First-principles data

Compound & Space group & Functional & Valence spin splitting [meV] & Valence spin splitting coefficient α [eV Å] & Conduction spin splitting [meV] & Conduction spin splitting coefficient α [eV Å] \\
\hline
ZnHSe & C2/m & r2SCAN+SOC & 0.00 & 0.00 & 0.00 & 0.00 \\